Relaxed structures from a DFT study of a regular Hf atom (as a self-trapping site) near the interface of HfO2/SiO2 on Si(001) (model 2)

They can include metastable forms and reference structures, such as a clean host or a free molecule. Learned potentials proposed many of the starting structures, and made any amorphous part.

A periodic cell (H4Hf33O130Si122), relaxed in r2SCAN:
289
Lattice="10.8885 0 0 0 10.8885 0 -0.2638 -0.329 39.0348" pbc="T T T"
O 7.96 7.994 0.191
O 2.757 8.086 0.25
O 2.672 2.587 0.352
Si 9.03 9.186 0.55
Si 7.363 1.638 0.631
Si 1.662 6.915 0.587
Si 8.982 3.448 0.719
Si 6.846 6.891 0.676
Si 3.859 9.206 0.739
Si 1.578 1.443 0.753
Si 3.755 3.726 0.788
Si 10.786 8.036 1.73
Si 5.473 2.535 1.847
Si 8.036 5.247 1.906
Si 10.777 2.549 1.968
Si 2.681 10.739 2.041
Si 8.103 10.769 2.035
Si 2.628 5.327 2.057
Si 5.379 8.045 2.08
Si 9.474 6.646 3.197
Si 4.104 1.216 3.31
Si 6.705 3.924 3.32
Si 1.22 3.958 3.342
Si 1.229 9.347 3.261
Si 9.526 1.155 3.39
Si 4.032 6.638 3.399
Si 6.712 9.444 3.397
Si 2.674 2.585 4.633
Si 8.124 8.01 4.626
Si 8.105 2.559 4.663
Si 5.373 5.258 4.726
Si 10.773 5.323 4.681
Si 2.613 8.015 4.661
Si 10.851 10.683 4.727
Si 5.359 10.763 4.762
Si 1.338 1.198 6.018
Si 9.44 3.931 6.04
Si 6.759 6.649 6.018
Si 1.277 6.654 6.038
Si 6.752 1.227 6.068
Si 3.999 3.917 6.069
Si 9.458 9.342 6.059
Si 3.973 9.367 6.051
Si -0.049 2.557 7.364
Si 5.389 2.576 7.425
Si 2.637 5.297 7.406
Si 8.089 5.291 7.404
Si 5.366 7.994 7.376
Si 10.821 7.993 7.419
Si 2.647 10.732 7.422
Si 8.094 10.724 7.406
Si 9.471 1.205 8.743
Si 6.728 9.342 8.75
Si 4.031 1.194 8.755
Si 1.287 3.92 8.753
Si 6.744 3.947 8.793
Si 4.009 6.65 8.775
Si 9.454 6.632 8.767
Si 1.281 9.364 8.78
Si 2.676 2.568 10.09
Si 8.152 2.593 10.126
Si 10.795 5.259 10.118
Si 8.092 7.987 10.123
Si 5.377 10.708 10.101
Si 10.77 10.695 10.118
Si 5.37 5.297 10.15
Si 2.652 8.017 10.151
Si 1.275 1.195 11.376
Si 6.783 1.179 11.399
Si 4.032 3.902 11.493
Si 1.243 6.628 11.461
Si 6.757 6.639 11.517
Si 9.414 9.337 11.526
Si 4.033 9.383 11.511
Si 9.487 3.942 11.572
Si 0.029 2.521 12.829
Si 5.468 2.505 12.776
Si 2.612 5.274 12.792
Si 2.595 10.778 12.768
Si 10.755 7.936 12.877
Si 5.442 8.046 12.869
Si 8.054 10.748 12.856
Si 8.073 5.285 12.955
Si 3.98 1.261 14.088
Si 4.027 6.627 14.078
Si 1.267 9.366 14.104
Si 9.507 1.183 14.15
Si 1.377 3.86 14.245
Si 6.752 3.804 14.281
Si 6.686 9.483 14.331
Si 9.377 6.671 14.396
Si 4.971 4.906 15.322
Si 2.832 8.171 15.341
Si 3.395 3.131 15.42
Si 10.567 4.913 15.455
Si 4.885 10.549 15.533
Si 10.652 10.52 15.47
Si 8.398 2.639 15.608
Si 8.287 8.432 15.703
O 3.896 9.29 15.892
O 9.451 3.837 15.981
O 9.52 9.459 16.034
O 2.136 7.457 16.622
H 0.415 0.257 16.652
H 5.249 5.264 16.743
O 0.516 5.304 16.784
O 5.008 0.414 16.981
O 8.067 1.842 16.999
O 3.786 2.742 16.996
O 7.548 8.226 17.164
Si 1.236 6.503 17.542
Si 4.621 1.695 17.904
O 0.064 7.396 18.181
Si 7.543 1.348 18.462
O 2.272 5.709 18.544
O 7.391 10.61 18.468
O 6.057 2.049 18.61
Si 7.54 8.999 18.604
O 3.552 1.519 19.14
O 8.939 8.721 19.344
O 3.463 7.838 19.461
O 6.283 8.327 19.459
O 8.56 1.802 19.648
Si 10.273 7.846 19.591
O 4.539 10.155 19.598
Si 3.101 6.26 19.79
Si 4.81 8.64 20.032
O 4.541 5.645 20.178
Si 3.708 0.436 20.302
O 9.905 6.527 20.429
O 0.558 8.634 20.355
O 10.341 3.631 20.534
Si 9.632 2.192 20.829
O 2.298 10.696 20.86
O -0.131 0.976 20.965
O 2.071 6.288 21.062
Si 5.491 5.264 21.442
O 7.042 5.633 21.396
O 4.5 0.948 21.601
Hf -0.094 5.256 21.595
Hf 2.048 8.373 21.597
O 4.389 8.473 21.607
O 5.136 3.743 21.824
Si 1.081 0.403 21.864
O 6.883 10.618 21.942
O 8.928 2.282 22.302
O 9.19 9.192 22.414
Si 5.578 0.432 22.658
O 6.799 8.083 22.709
O 0.897 9.858 22.665
Si 7.665 9.457 22.785
O 1.671 1.462 22.886
O 9.214 5.255 22.917
O 5.182 6.01 22.965
O 0.629 7.117 22.953
O 0.299 3.869 23.076
Hf 7.481 6.182 23.314
O 2.847 8.101 23.485
O 6.032 1.662 23.619
O 2.927 4.67 23.744
Hf 4.854 8.057 23.719
Hf 4.964 3.738 23.775
Hf 10.5 8.714 23.833
O 5.108 10.183 23.764
Hf 9.282 3.371 23.898
Hf 1.719 2.99 24.175
O 7.071 4.295 24.197
O 7.695 9.852 24.385
O 3.723 2.361 24.526
Hf 2.103 6.399 24.459
O 8.965 7.39 24.604
O -0.127 2.373 25.147
O 6.352 7.294 25.149
Hf 6.549 0.474 25.329
O 8.205 1.959 25.26
O 3.852 6.885 25.344
O -0.129 10.141 25.31
O 0.731 5.194 25.389
O 0.705 7.755 25.598
O 5.114 4.348 25.884
O 9.106 4.472 25.86
Hf 10.042 6.315 26.06
Hf 9.747 0.808 26.239
O 2.031 3.235 26.207
Hf 7.503 8.637 26.329
Hf 7.18 3.596 26.383
O 5.621 9.943 26.427
O 5.855 1.94 26.493
Hf 3.891 2.639 26.588
O 8.111 10.606 26.655
Hf 5.197 6.295 26.795
Hf 1.062 9.312 27.005
Hf 0.248 3.678 27.056
O 3.286 0.893 27.319
O 9.106 7.736 27.266
O 2.957 8.88 27.342
O 6.876 5.24 27.487
O 9.769 2.287 27.637
O 0.062 0.007 27.793
O 6.336 7.778 27.76
O 10.672 5.54 27.85
O 3.805 6.168 28.217
Hf 4.446 10.167 28.192
O 7.378 2.89 28.326
O 3.795 3.439 28.442
O 0.747 8.058 28.518
O 1.117 2.677 28.58
O 6.426 10.121 29.077
Hf 9.893 7.165 29.241
Hf 2.706 7.647 29.234
Hf 2.829 1.727 29.315
O 4.694 0.934 29.402
Hf 10.511 1.329 29.424
O 2.487 10.41 29.413
Hf 6.661 1.327 29.511
Hf 7.152 4.547 29.521
O 8.629 0.711 29.574
O 4.422 8.583 29.596
O 8.842 5.519 29.724
Hf 6.391 8.16 29.83
O 5.87 6.057 29.944
O 8.508 8.438 29.987
Hf 4.091 4.697 30.056
O 5.689 3.209 30.253
O 2.647 5.977 30.478
O 1.361 1.287 30.624
O 10.493 10.421 30.779
O 2.891 3.196 30.932
O -0.167 6.52 30.943
O 10.421 2.891 31.024
O 1.897 8.249 31.052
Hf 8.514 10.322 31.228
Hf 1.648 10.215 31.274
O 7.843 3.881 31.365
O 7.077 1.14 31.457
Hf 9.687 4.78 31.537
O 6.781 9.178 31.657
Hf 1.291 2.746 32.077
O 4.955 4.742 32.138
O 3.397 10.416 32.141
Hf 1.54 6.567 32.222
Hf 6.187 2.889 32.31
O 0.757 4.644 32.472
O 5.374 7.431 32.606
O 4.794 1.608 32.918
O 1.123 0.731 32.983
Si 6.202 8.732 33.123
Si 4.737 6.017 33.154
O 8.846 10.367 33.204
Si 4.244 0.165 33.341
O 9.014 5.44 33.259
O 3.165 6.247 33.324
O 0.604 7.684 33.562
O 5.347 9.937 33.782
O 7.439 8.42 34.135
O 6.624 3.378 34.164
O 1.574 2.65 34.405
Si 1.704 0.952 34.476
O 5.583 5.781 34.497
O 3.209 0.422 34.609
Si 8.56 9.552 34.578
Si 9.253 5.207 34.828
O 10.183 3.863 34.999
Si 0.069 7.701 35.073
Si 6.419 4.584 35.197
O 9.94 8.959 35.21
Si 0.785 3.605 35.546
O 10.069 6.417 35.489
O 0.805 0.419 35.692
O 7.887 5.069 35.672
O 1.633 4.934 35.758
O 7.894 10.396 35.811
O 1.365 7.583 36.082
O 5.523 4.272 36.505
Si 1.949 6.204 36.734
O 0.708 2.703 36.885
O 3.567 6.196 36.918
Si 0.229 1.154 37.025
O 9.517 1.089 37.078
Si 8.348 -0.019 37.286
Si 4.699 5.196 37.541
O 7.123 0.681 38.112
O 1.16 5.922 38.139
O 8.993 9.65 38.164
O 0.834 0.479 38.353
H 9.1 3.507 38.369
O 5.761 6.071 38.392
O 3.935 4.121 38.452
H 4.229 9.474 38.568
